First-principles data

We ran HSE06 on a Si vacancy in zinc-blende Si0.5Ge0.5 (an ordered alloy, charge -1, spin 3/2, about Td symmetry, nucleus: Si with 4 Ge at 2.40 to 2.42 Å, 2.42 Å from the atom with the most spin, mean of 12 alike) and found that its Voronoi spin population of the atom is 0.055 electrons, its net s-electron spin within the atom's projector augmented-wave sphere is 0.003 electrons, its site-projected net spin of p character (PAW sphere) is 0.015 electrons and its atomic d spin population ρd (PAW sphere) is 0.003 electrons.

When a Ni-on-Si substitution in 4H-carborundum (4H polytype, charge 0, spin 1, on the hexagonal site of Si, about Cs symmetry, nucleus: C with 3 Si at 1.86 Å and 1 Ni at 1.95 Å, 1.95 Å from the atom with the most spin) is calculated with r2SCAN on HSE06 geometries, the Voronoi spin population of the atom is 0.244 electrons.

We ran r2SCAN on HSE06 geometries on Zn on Si's site next to interstitial F in diamond cubic Si (Fd-3m) (charge +1, spin 1, about Cs symmetry, nucleus: F with 1 Si at 1.64 Å and 1 Zn at 2.09 Å, part of the defect, 3.1 Å from the atom with the most spin) (remark: the ground state is unsure; not fully relaxed; sensitive to the k-mesh) and found that its Voronoi spin population of the atom is 0.024 electrons.

We ran DD-PBE0 on HSE06 geometries on an In vacancy neighboring a Ti-on-In substitution in c-diindium trioxide (charge -1, spin 1/2, on the In site with 6 O at a mean 2.18 Å and the In site with 6 O at a mean 2.19 Å, about C1 symmetry, nucleus: In with 6 O at 2.13 to 2.23 Å, 4.7 Å from the atom with the most spin) (remark: this charge is never the stable one) and found that its Voronoi spin population of the atom is 0.000 electrons.

We ran HSE06 on Pt at an interstitial site in β-trisilicon tetranitride (charge +1, spin 1/2, about Ci symmetry, nucleus: Si with 4 N at 1.71 to 1.77 Å, 2.8 Å from the atom with the most spin, mean of 2 alike) and found that its Voronoi spin population of the atom is -0.002 electrons, its net s-electron spin within the atom's projector augmented-wave sphere is -0.001 electrons, its site-projected net spin of p character (PAW sphere) is -0.002 electrons and its atomic d spin population ρd (PAW sphere) is 0.001 electrons.

When a vacancy of O next to a vacancy of Sn in rutile SnO2 (P42/mnm) (charge -1, spin 1/2, about C1 symmetry, nucleus: Sn with 6 O at 1.97 to 2.10 Å, 3.82 Å from the atom with the most spin) is calculated with r2SCAN on HSE06 geometries, the Voronoi spin population of the atom is -0.001 electrons.

We ran HSE06 on a vacancy of Hf in HfSiO4 (I41/amd) (charge -1, spin 1/2, about C1 symmetry, nucleus: Hf with 8 O at 1.97 to 2.36 Å, 2.36 Å from the atom with the most spin) (remark: this charge is never the stable one) and found that its Voronoi spin population of the atom is -0.008 electrons, its site-projected net spin of p character (PAW sphere) is -0.001 electrons and its atomic d spin population ρd (PAW sphere) is -0.008 electrons.

When As on Si's site in α-quartz SiO2 (P3221) (charge 0, spin 1/2, about C2 symmetry, nucleus: Si with 4 O at 1.60 to 1.62 Å, 4.55 Å from the atom with the most spin, mean of 2 alike) is calculated with DD-PBE0 on HSE06 geometries (remark: this charge is never the stable one), the Voronoi spin population of the atom is 0.000 electrons.

When N at a substitutional site in diamond-cubic germanium (at the measured lattice, charge 0, spin 1/2, about C3v symmetry, nucleus: Ge with 4 Ge at 2.45 to 2.46 Å, 8.26 Å from the atom with the most spin, mean of 6 alike) is calculated with DD-PBE0 on HSE06 geometries (remark: probably depends on the cell's size; sensitive to the k-mesh), the Voronoi spin population of the atom is 0.007 electrons.

We ran DD-PBE0 on HSE06 geometries on a Cu-on-Hf substitution in monoclinic hafnium(IV) oxide (charge 0, spin 1/2, about C1 symmetry, nucleus: Hf with 7 O at 2.04 to 2.25 Å, 3.49 Å from the atom with the most spin) (remark: a lower, rearranged state exists) and found that its Voronoi spin population of the atom is -0.001 electrons.

We ran HSE06 on a Zr-on-Al substitution in corundum (aluminum(III) oxide) (charge 0, spin 1/2, about C1 symmetry, nucleus: Al with 6 O at 1.84 to 1.97 Å, 3.57 Å from the atom with the most spin) and found that its Voronoi spin population of the atom is 0.001 electrons.

We ran r2SCAN on HSE06 geometries on H at an interstitial site neighboring a N vacancy in wurtzite gallium mononitride (No. 186) (charge +1, spin 1/2, about Cs symmetry, nucleus: Ga with 4 N at 1.94 to 1.95 Å, 3.12 Å from the atom with the most spin, mean of 2 alike) (remark: this charge is never the stable one) and found that its Voronoi spin population of the atom is 0.008 electrons.